{"compound": "VHf4S4Se6", "space_group": "P3m1, no. 156", "method": "rev-vdW-DF2", "volume [Å^3/atom]": 22.6}
{"compound": "C10H22", "space_group": "P-1", "system": "at 2 GPa", "method": "non-SCC DFTB+LJ (tight binding)", "theoretical direct gap E_g,dir [eV]": 15.00}